Computed values

## FeZnAsCl [Cm]
PBE+D3(BJ) results
magnetic moment: 0.00 μ_B/atom

## Al<sub>2</sub>ScYO<sub>6</sub> [I-42m]
HSE06 results
calculated min. direct gap: 4.698 eV

## In<sub>4</sub>V<sub>2</sub>O<sub>9</sub> [Pbam]
PBE+U results
atomic volume: 16.1 Å³/atom

## PbGe<sub>4</sub>Se<sub>3</sub>Te<sub>2</sub> [R3m], +1.2% biaxial strain in the (0001) plane
PBEsol results
calculated min. direct gap: 0.341 eV

## ZnHg<sub>2</sub>S<sub>2</sub>Se [I-4m2]
PBEsol results
bulk modulus K: 62 GPa

## Ga<sub>2</sub>InYO<sub>6</sub> [R3], +3% biaxial strain in the (10-10) plane
PBEsol results
calculated min. direct gap: 1.982 eV

## platinum diselenide, nanosheet
PBE results
remark: doubtful
hole conductivity effective mass (directional harmonic mean): 0.732 m_e

## ordered In<sub>0.25</sub>Ga<sub>0.75</sub>P [P-4m2], on the lattice of InGa3As4
PBEsol results
bulk modulus K: 45 GPa